At the r2SCAN level, Ti$_4$PbCaBa$_2$O$_{12}$ (I4mm, no. 107) (remark: doubtful: it includes the strain energy of another functional's geometry) shows an alloy formation enthalpy from the P4mm parent compounds BaPbTi$_2$O$_6$ and BaCaTi$_2$O$_6$ of 2.591 meV per atom.